DFT results

- orthorhombic ZrCoSi (space group Pnma): r2SCAN mean energy of a set of vacancies 2.58 eV
- hexagonal Sc5Sn3 (space group P6_3/mcm): r2SCAN mean energy of a set of vacancies 1.86 eV
- Mg3Au4Zn (space group Im-3m): r2SCAN mean energy of a set of vacancies 0.54 eV
- L21 Ni2VAl: r2SCAN mean energy of a set of vacancies 0.95 eV
- monoclinic TiGeSi (space group C2/c): r2SCAN mean energy of a set of vacancies 1.96 eV
- Sc5Ga6 (space group Cmmm): r2SCAN mean energy of a set of vacancies 1.68 eV
- trigonal FeCo4Al (space group P3m1): r2SCAN mean energy of a set of vacancies 1.46 eV
- trigonal GdGaGe (space group P3m1): r2SCAN mean energy of a set of vacancies 0.68 eV
- hexagonal ZrMn6AlSn5 (space group P-6m2): r2SCAN mean energy of a set of vacancies 1.18 eV
- B20 rhodium silicide (space group P2_13): r2SCAN mean energy of a set of vacancies 1.16 eV
- orthorhombic La3Zn3Al2 (space group Cmcm): r2SCAN mean energy of a set of vacancies 1.35 eV
- orthorhombic La3CoGe3 (space group Imm2): r2SCAN mean energy of a set of vacancies 1.23 eV
- Ba4GaGe3 (space group Pmm2): r2SCAN mean energy of a set of vacancies 1.14 eV
- monoclinic CoNi2AlSi5 (space group C2/c): r2SCAN mean energy of a set of vacancies 1.88 eV
- fcc aluminum: r2SCAN mean energy of a set of vacancies 0.74 eV
- Mn5Al (space group Cmmm): r2SCAN mean energy of a set of vacancies 1.68 eV
- rhombohedral Dy4Cu3Ga (space group R-3m): r2SCAN mean energy of a set of vacancies 1.04 eV
- hexagonal close-packed ruthenium metal: r2SCAN mean energy of a set of vacancies 2.82 eV
- tetragonal LaMg4Al2 (space group P4_2/mnm): r2SCAN mean energy of a set of vacancies 1.11 eV
- tetragonal ditantalum silicide (Ta2Si) (space group I4/mcm): r2SCAN mean energy of a set of vacancies 2.79 eV
- orthorhombic Os5Pt (space group Cmmm): r2SCAN mean energy of a set of vacancies 1.79 eV
- tetragonal FeNi4 (space group I4/m): r2SCAN mean energy of a set of vacancies 1.59 eV
- tetragonal HfCrAl6 (space group P4/mmm): r2SCAN mean energy of a set of vacancies 1.47 eV
- trigonal Sc3CuGa2 (space group P-3m1): r2SCAN mean energy of a set of vacancies 1.24 eV